Compound & Case & Method & Remark & Apparent activation energy relative to the separated reactants [eV] & Activation barrier relative to the adsorbed state [eV] & Shift of the transition-state energy by the inhibitor, inhibited less uninhibited surface, each at its best site [eV] & Energy of the adsorbed products relative to the separated reactants [eV] \\
\hline
OH-terminated amorphous SiO$_{2}$ (4.1 OH nm⁻²) & reaction O-H* + Ru(chd)(CO)3 → O-Ru(CO)3(chd·H)* (Ru(chd)(CO)3 = tricarbonyl(1,3-cyclohexadiene)ruthenium) at a full inhibitor layer of (dimethylamino)trimethylsilane (bound by SiMe3(NMe2) + H* → SiC3H9* + C2H7N; 2.8 per nm²), less one molecule per cell,, supercell area of 1.45 nm² & HSE06-D3(BJ)//r2SCAN+rVV10 & not checked against measurements; one patch of a glass that a learned potential made; the slab has a lower form & 1.37 & 2.10 & 1.50 & 0.11 \\